According to HSE06, HgMg₄Se₂Te₃ (No. 160) ([11-20] axis strained uniaxially by +0.8%) has an electron effective mass m* of 0.15 mₑ. According to mBJ, Ga2SnGeO7 (Cm) (on the lattice of In2SnGeO7) has an electron effective mass m* of 0.33 mₑ. At the mTASK level, beta-iron disilicide (under biaxial strain of -1% in the (010) plane) (remark: doubtful) shows an electron effective mass m* of 4.50 mₑ. At the PBEsol level, ZnSe (P42/mnm) (+0.75% biaxial strain in the (100) plane) shows an electron effective mass m* of 0.10 mₑ. Measurements on unstrained ZnSe (zincblende, F-43m) find an electron mass of 0.14 m_e. According to PBEsol+D3(BJ), C4H8N2O2Se (P-1) (+1% biaxial strain in the (010) plane) (remark: doubtful) has an electron effective mass m* of 3.93 mₑ. At the PBEsol level, InAlP₂ (No. 115) (external pressure of 2 GPa) shows an electron effective mass m* of 0.33 mₑ. At the r2SCAN+rVV10 level, C₁₀H₁₀Cl₂HgN₆O₂ (No. 2) (remark: doubtful) shows an electron effective mass m* of 5.59 mₑ. At the LDA level, BiCrCl₆ (No. 5) (fixed BiCrBr₆ cell) shows an electron effective mass m* of 2.64 mₑ. According to r2SCAN, Cs2CrF4 (I4/mmm) (remark: not the ground state; doubtful) has an electron effective mass m* of 2.98 mₑ. At the r2SCAN+D3(BJ) level, C8H12S4 (P-1) (remark: doubtful) shows an electron effective mass m* of 2.45 mₑ. At the LDA level, CSe (No. 62) (external pressure of 1 GPa) shows an electron effective mass m* of 1.09 mₑ. According to SCAN, SrCdYTaO₆ (No. 216) (fixed SrMgYTaO₆ cell) has an electron effective mass m* of 0.71 mₑ. At the r2SCAN+rVV10 level, β-stannous selenide (remark: doubtful: the gap is so narrow that the bands may be inverted) shows an electron effective mass m* of 0.19 mₑ. According to LDA, Cd₃STe₂ (No. 44) has an electron effective mass m* of 0.06 mₑ. At the LDA level, Li₉BiSb₂ (No. 71) (under biaxial strain of +1.5% in the (001) plane) (remark: doubtful) shows an electron effective mass m* of 0.37 mₑ. At the rSCAN level, wurtzite aluminium arsenide shows an electron effective mass m* of 0.31 mₑ. Measurements on AlAs (F-43m) find an electron mass of 0.71 m_e (low temperature). According to r2SCAN, Cd3Zn2Se3Te2 (Cm) has an electron effective mass m* of 0.10 mₑ. At the PBEsol level, Rb₂LiScH₆ (No. 225) shows an electron effective mass m* of 0.86 mₑ. According to r2SCAN, BiSbO₄ (bismuth antimonate) (No. 141) (remark: doubtful) has an electron effective mass m* of 0.83 mₑ. According to r2SCAN, NaYbO₂ (No. 166) has an electron effective mass m* of 0.40 mₑ. According to r2SCAN, Ca₃Mg₂Li₂P₄ (No. 164) has an electron effective mass m* of 0.45 mₑ. At the r2SCAN level, In₂Ga₃P₅ (No. 8) (+2.4% strain along [010], no Poisson relaxation) shows an electron effective mass m* of 0.10 mₑ. At the WC level, RbCdBiBr₆ (No. 149) (remark: doubtful: it relaxed to a cell whose proportions differ from the given one's by over 8%) shows an electron effective mass m* of 0.80 mₑ. According to r2SCAN, Ca3WO6 (Fm-3m) (at 3 GPa) (remark: doubtful) has an electron effective mass m* of 0.88 mₑ.